the aqueous equilibrium [Fe(NH3)3(H2O)3]³⁺ ⇌ [Fe(NH3)3(OH)(H2O)2]²⁺ + H⁺ / ωB97M-V/SMD//B3LYP-D4 with 12 explicit outer waters (remark: this method missed its lab check; the method's mean absolute error on like measurements is 1.6 log units) / acid dissociation constant (pKa) at 25 °C 1.2 / standard reaction free energy ΔG° at 25 °C 6.6 kJ mol⁻¹
acid–base equilibrium [Ru(C₂H₃N₃)(H₂O)₅]³⁺ ⇌ H⁺ + [Ru(C₂H₃N₃)(OH)(H₂O)₄]²⁺ in aqueous medium, ligand, in any protonation state: 1,2,4-triazole / PBE0-D3(BJ)/SMD//B3LYP-D4 with 12 explicit outer waters (remark: the same calculation in ωB97M-V/SMD missed its lab check; the method's mean absolute error on like measurements is 2.2 log units) / acid dissociation constant (pKa) at 25 °C -2.7
[Ga(C₂H₆O₇P₂)(OH)(H₂O)₃] = [Ga(C₂H₅O₇P₂)(OH)(H₂O)₂]⁻ + H₂O + H⁺ in water, ligand, in any protonation state: 1-hydroxyethane-1,1-diphosphonate / ωB97M-V/C-PCM//B3LYP-D4 with no outer waters and a literature proton hydration energy (remark: the same calculation in ωB97M-V/SMD missed its lab check) / acid dissociation constant (pKa) at 25 °C -0.2
the aqueous equilibrium [Sn(H2O)6]⁴⁺ ⇌ [Sn(OH)(H2O)5]³⁺ + H⁺ / r2SCAN-D4/SMD//B3LYP-D4 with 12 explicit outer waters (remark: the same calculation in ωB97M-V/SMD missed its lab check; the method's mean absolute error on like measurements is 2.6 log units) / acid dissociation constant (pKa) at 25 °C -7.2
H⁺ release from aqueous [Au(OH)₂(H₂O)₂]⁺ to form dissolved [Au(OH)₃(H₂O)] / ωB97M-V/C-PCM//B3LYP-D4 with no outer waters and a literature proton hydration energy (remark: the same calculation in ωB97M-V/SMD missed its lab check) / acid dissociation constant (pKa) at 25 °C -6.9
the aqueous equilibrium [Fe(C2H7NO)(H2O)5]³⁺ ⇌ [Fe(C2H6NO)(H2O)4]²⁺ + H2O + H⁺, ligand, in any protonation state: ethanolamine / LC-ωPBE-D3(BJ)/SMD//B3LYP-D4 with no outer waters and a literature proton hydration energy (remark: the same calculation in ωB97M-V/SMD missed its lab check; the method's mean absolute error on like measurements is 4.1 log units) / acid dissociation constant (pKa) at 25 °C -1.6
the aqueous equilibrium C9H7NO ⇌ C9H6NO⁻ + H⁺, ligand, in any protonation state: 8-hydroxyquinolinate / LC-ωPBE-D3(BJ)/SMD//B3LYP-D4 with no outer waters and a literature proton hydration energy (remark: the same calculation in ωB97M-V/SMD missed its lab check; the method's mean absolute error on like measurements is 3.8 log units) / acid dissociation constant (pKa) at 25 °C 17.2
conversion of aqueous [Hf(OH)₂(H₂O)₆]²⁺ to [Hf(OH)₃(H₂O)₄]⁺ and H⁺ accompanied by loss of one H₂O / PBE0-D3(BJ)/SMD//B3LYP-D4 with 12 explicit outer waters (remark: the same calculation in ωB97M-V/SMD missed its lab check; the method's mean absolute error on like measurements is 2.2 log units) / acid dissociation constant (pKa) at 25 °C -0.7
the aqueous equilibrium [As(OH)3] ⇌ [AsO(OH)2]⁻ + H⁺ / DLPNO-CCSD(T)/CBS//B3LYP-D4 plus ωB97M-V/SMD solvation with no outer waters and a literature proton hydration energy (remark: the same calculation in ωB97M-V/SMD missed its lab check; the method's mean absolute error on like measurements is 4.4 log units) / acid dissociation constant (pKa) at 25 °C 14.9
H⁺ release from aqueous [Al(C₃H₂O₄)(H₂O)₄]⁺ to form dissolved [Al(C₃H₂O₄)(OH)(H₂O)₃], ligand, in any protonation state: malonate / ωB97M-V/C-PCM//B3LYP-D4 with no outer waters and a literature proton hydration energy (remark: the same calculation in ωB97M-V/SMD missed its lab check) / acid dissociation constant (pKa) at 25 °C -2.0
acid dissociation [Cu(CH₂N₅)(H₂O)] ⇌ [Cu(CH₂N₅)(OH)]⁻ + H⁺ in water, ligand, in any protonation state: 5-aminotetrazolate / ωB97M-V/SMD//B3LYP-D4 with 12 explicit outer waters (remark: this method missed its lab check; the method's mean absolute error on like measurements is 1.6 log units) / acid dissociation constant (pKa) at 25 °C 7.8 / standard reaction free energy ΔG° at 25 °C 44.8 kJ mol⁻¹
acid–base equilibrium [In(C₃H₄N₂)(H₂O)₅]³⁺ ⇌ H⁺ + [In(C₃H₄N₂)(OH)(H₂O)₄]²⁺ in aqueous medium, ligand, in any protonation state: imidazole / ωB97M-V/SMD//B3LYP-D4 with no outer waters and a literature proton hydration energy (remark: this method missed its lab check; the method's mean absolute error on like measurements is 4.1 log units) / acid dissociation constant (pKa) at 25 °C -0.7 / standard reaction free energy ΔG° at 25 °C -4.2 kJ mol⁻¹